Calculated properties

crystal; functional; remark; log10[k∞(200 °C)/s⁻¹]; log10[k∞(300 °C)/s⁻¹]; log10[k∞(400 °C)/s⁻¹]
gas-phase reaction ZnMe(OiPr) → ZnHMe + Me2CO; transition-state theory on ωB97M(2)//PBE0-D3(BJ); not checked against measurements; -2.5; 0.3; 2.3
the gas-phase reaction PH2(NEt2) → PH + HNEt2; transition-state theory on CCSD(T)//PBE0-D3(BJ); "not checked against measurements; the products need a change of spin"; -10.3; -6.2; -3.2